Simulation summary

free pair of neutral manganese and rhenium atoms, lowest-energy state found, zero impact parameter, as a function of c.m. collision energy by scalar-relativistic PBE0 (remark: not checked against measurements; lacks spin-orbit coupling, which matters here) -> internuclear separation at closest approach for E = 1 eV 1.891 Å, internuclear separation at closest approach for E = 3 eV 1.670 Å, internuclear separation at closest approach for E = 10 eV 1.450 Å, internuclear separation at closest approach for E = 30 eV 1.264 Å, internuclear separation at closest approach for E = 100 eV 1.045 Å
free pair of neutral beryllium and copper atoms, lowest-energy state found, zero impact parameter, as a function of c.m. collision energy by scalar-relativistic PBE0 (remark: not checked against measurements) -> internuclear separation at closest approach for E = 1 eV 1.483 Å, internuclear separation at closest approach for E = 3 eV 1.355 Å, internuclear separation at closest approach for E = 10 eV 1.129 Å, internuclear separation at closest approach for E = 30 eV 0.894 Å, internuclear separation at closest approach for E = 100 eV 0.665 Å, internuclear separation at closest approach for E = 300 eV 0.4736 Å
free pair of neutral phosphorus and bismuth atoms, lowest-energy state found, zero impact parameter, as a function of c.m. collision energy by scalar-relativistic MP2 (remark: not checked against measurements) -> internuclear separation at closest approach for E = 300 eV 0.853 Å, internuclear separation at closest approach for E = 1000 eV 0.609 Å
free pair of neutral fluorine and selenium atoms, lowest-energy state found, zero impact parameter, as a function of c.m. collision energy by scalar-relativistic LDA (remark: not checked against measurements) -> internuclear separation at closest approach for E = 1000 eV 0.4236 Å, internuclear separation at closest approach for E = 3000 eV 0.2768 Å